formula  space group  system  functional  remark  ΔE_sub [eV]
CdAs2 (cadmium diarsenide)  I4122  copper incorporated on the cadmium sublattice (CuCd), 1/8 substitution  r2SCAN meta-GGA  -  1.25
In2Ru2LaB  P4/mmm  phosphorus incorporated on the boron sublattice (PB), 1/4 substitution  DFT-LDA  doubtful: it includes the strain energy of another functional's geometry  -0.82
Ir2FeCr  Pmm2  tungsten incorporated on the chromium sublattice (WCr), 1/8 substitution  DFT (PBEsol)  doubtful: the cells may be in different spin or electronic states, so their differences needn't come from the stated change  0.01
TiAl2  I41/amd  Zr substituting for Ti, 1 in 8  DFT-LDA  doubtful: it includes the strain energy of another functional's geometry  -0.10
GaRh9W2  P4/mmm  indium incorporated on the gallium sublattice (InGa), 1/4 substitution  r2SCAN meta-GGA  -  0.44
NiHfP  Pnma  yttrium incorporated on the hafnium sublattice (YHf), 1/8 substitution  N12  doubtful: it includes the strain energy of another functional's geometry  0.52
AuSrSi  P-3m1  calcium incorporated on the strontium sublattice (CaSr), 1/18 substitution  HSE06 hybrid DFT  doubtful: it includes the strain energy of another functional's geometry  0.06
ZrSn3S5Se3  P3m1  Te substituting for S (site 3 of 5), 1 in 15  rVV10  -  1.28
Sn3Zr5P  P63/mcm  antimony incorporated on the tin sublattice (SbSn), 1/12 substitution  r2SCAN meta-GGA  -  -0.50
Hf3SnO8  P2  In substituting for Hf (site 1 of 3), 1 in 6  r2SCAN meta-GGA  doubtful  8.30
SnCs2Cl4Br2  I4/mmm  oxygen incorporated on the chlorine sublattice (OCl), 1/16 substitution  r2SCAN meta-GGA  -  1.91
In6GaTe4Se3  Cm  Cl substituting for Se (site 3 of 3), 1 in 9  PET-OMAD-S (machine-learned potential)  doubtful  -0.34
ilmenite-type zinc metastannate  -  tantalum incorporated on the zinc sublattice (TaZn), 1/8 substitution  DFT (PBEsol)  -  -1.38
Sr2CuO2Cl2  I4/mmm  I substituting for Cl, 1 in 10  r2SCAN meta-GGA  -  1.64
namansilite (MnNaSi2O6)  -  nickel incorporated on the manganese sublattice (NiMn), 1/4 substitution  r2SCAN meta-GGA  -  2.42
Pb2HgSr4  R-3m  indium incorporated on the lead sublattice (InPb), 1/8 substitution  r²SCAN+rVV10  doubtful  1.05